Computed values

1. alpha-tantalum hemicarbide, -1.5% biaxial strain in the (10-10) plane: v2-sregTM (remark: doubtful) mean magnitude of the group velocity on the Fermi surface 4.237 10⁵ m/s
2. L1₂-ordered Pt3Ag, +0.75% uniaxial strain along [111]: PBEsol mean magnitude of the group velocity on the Fermi surface 4.288 10⁵ m/s, elastic strain energy 0.643 meV/atom, uniaxial stress σ (positive in tension) 1.822 GPa